DFT results

| formula | case | method | remark | ⁶⁹Ga isotropic hyperfine coupling [MHz] | Ga-69 dipolar hyperfine constant A_dip (A∥ = A_iso + 2A_dip) [MHz] |
|---|---|---|---|---|---|
| gallium mononitride | vacancy on the Ga sublattice (V(Ga)), charge 0, spin 3/2, about C3v symmetry, nucleus: Ga with 4 N at 1.92 to 1.95 Å, 1.92 Å from the atom with the most spin, mean of 3 alike | DFT-HSE06 | the isotropic part lacks core polarization | -29.4 | 0.99 |